Computed values

CsCl-type MgAu was studied in PBE, where its lattice constant a equals 3.303 Å, its density equals 10.19 g/cm³, its mean distance to the nearest neighbour equals 2.861 Å and its shortest distance between two atoms equals 2.861 Å. In experiments on it, a = 3.266 Å (CsCl type (B2)). Within PBEsol, the (110) surface plane of Li3Cd (No. 225) (9.3 Å slab) is found to have a density of states within about 0.2 eV of the Fermi level of 0.557 states/eV per atom.